Calculated properties

crystal	space group	case	method	remark	result
VSi	P213, #198	-	hybrid DFT (HSE06)	-	V/N 13 Å³ per atom
SrHOF	P63mc, #186	+3% [1-100]/[11-20] shear strain	WC	doubtful	harmonic average of the effective mass of holes over crystal directions 4.619 m0